First-principles data

crystal, case, method, remark, result
CH2OH adsorbed on Al-terminated Al3Ta(110), -, RPBE//rev-vdW-DF2, the same calculation in rev-vdW-DF2 missed its lab check, "formation energy E_f with respect to gaseous CH4, H2O and H2 1.35 eV"
Cl interstitial in low-density amorphous InGaZnO4 (5.24 g/cm³), "at a site where it rests at charge -1 as a chloride ion, with Cl bonded to In at 2.43 Å, Fermi level at the conduction band minimum, against ½Cl2", DD-PBE0, a learned potential made the glass; not checked against measurements; one site in one model, ΔEf (charge -1) -1.49 eV
surface-bound NH2 on aluminum-terminated Al3Ti(110), -, rev-vdW-DF2, this method missed its lab check, reaction energy of formation from gaseous NH3 and gaseous H2 -1.06 eV
F on O's site in amorphous In-Ga-Zn oxide (In:Ga:Zn = 10:1:1), "at an O site originally bonded to Ga at 1.84 Å, In at 2.04 Å, In at 2.14 Å, Fermi level at the conduction band minimum, against ½F2 and ½O2", DD-PBE0, a learned potential made the glass; not checked against measurements; one site in one model; includes a lasting rearrangement of the glass, ΔEf (charge -1) 0.28 eV
CHCCHC on Ru(0001) with 3.9 preadsorbed O atoms per nm², 1.02 nm² cell, RPBE//rev-vdW-DF2, the same calculation in rev-vdW-DF2 missed its lab check on clean surfaces, reaction energy of formation from gaseous CH4 and gaseous H2 5.97 eV; change in E_ads with respect to the pristine surface (positive = less strongly bound) 0.84 eV
N2_i molecule in a-In-Ga-Zn-O at an In:Ga:Zn atomic ratio of 1:1:2, "at a site beside a void where it rests at charge 0 as an N2 molecule, with N bonded to no metal, and N bonded to Zn at 2.31 Å, Fermi level at the conduction band minimum, against N2 gas", DD-PBE0, a learned potential made the glass; not checked against measurements; without dispersion; one site in one model, ΔEf (charge 0) 0.85 eV
single F-for-O substitution in an amorphous oxide with cation composition In:Ga:Zn = 2:1:2, "at an O site originally bonded to Zn at 1.93 Å, Zn at 1.93 Å, In at 2.16 Å, In at 2.22 Å, Fermi level at the conduction band minimum, against ½F2 and ½O2", r2SCAN, a learned potential made the glass; not checked against measurements; one site in one model; in a larger cell the conduction band may take its electrons; includes a lasting rearrangement of the glass, ΔEf (charge -1) 1.24 eV
self-trapped holes (a peroxide at charge +2) in amorphous In-Ga-Zn oxide (In:Ga:Zn = 5:1:3), "on atoms within a few Å of an O site at the top of the valence band, originally bonded to Zn at 1.95 Å, Zn at 2.05 Å, In at 2.15 Å, In at 2.19 Å, Fermi level at the conduction band minimum, against the perfect film", HSE06 (relaxed in HSE06), "a learned potential made the glass; not checked against measurements, and a related check on crystals missed; one site in one model", ΔEf (charge +2) 2.95 eV
interstitially incorporated O2 molecule in amorphous indium-gallium oxide (In:Ga molar ratio of 1:1), "at a site beside a void where it rests at charge 0 as a triplet O2 molecule, with O bonded to In at 2.43 Å, and O bonded to In at 2.42 Å, Fermi level at the conduction band minimum, against O2 gas", HISS, "a learned potential made the glass; not checked against measurements, and a related check on crystals missed; without dispersion; one site in one model", ΔEf (charge 0) 1.91 eV; ΔEf (charge -1) 0.47 eV; ΔEf (charge -2) -0.08 eV
O vacancy near the SiO2/Si3N4 interface, "5.1 Å into the amorphous SiO2 from interface 1, at a site bonded to 2 Si, Fermi level at the VBM of amorphous Si3N4, against O2 molecules", HSE06, one site in one model; not checked against measurements, "ΔEf, charge state 0 5.47 eV"
interstitial O in amorphous In-Ga-Zn oxide (In:Ga:Zn = 2:3:1), "at a site where it rests at charge 0 as a peroxide ion, with O bonded to In at 2.11 Å, In at 2.17 Å, and O bonded to In at 2.12 Å, In at 2.12 Å, Fermi level at the conduction band minimum, against ½O2", HSE06, "a learned potential made the glass; not checked against measurements, and a related check on crystals missed; one site in one model", ΔEf (charge 0) 1.30 eV; ΔEf (charge -2) -1.33 eV
O at an interstitial site in amorphous In-Ga-Zn oxide (In:Ga:Zn = 2:1:1 at. ratio), "at a site where it rests at charge 0 as a peroxide ion, with O bonded to In at 2.12 Å, In at 2.22 Å, and O bonded to Zn at 2.01 Å, In at 2.16 Å, Fermi level at the conduction band minimum, against ½O2", HISS, "a learned potential made the glass; not checked against measurements, and a related check on crystals missed; a single hole may be bound too weakly; one site in one model", ΔEf (charge -1) 0.34 eV